Simulation summary

MgO in Fm-3m, interstitial N, charge -1
functional: HSE06
N–Mg distance (4th nearest Mg atom): 2.20 Å
k<sub>stretch</sub>(N–Mg) for the 4th nearest Mg: 0.9 eV/Å²